With DFT-LDA, we obtain for Rb2H2S [I4/mmm] an energy of formation of -0.73 eV per atom.
With r2SCAN meta-GGA, we obtain for Mg2SnO4 [Pbam] an energy of formation of -2.52 eV per atom.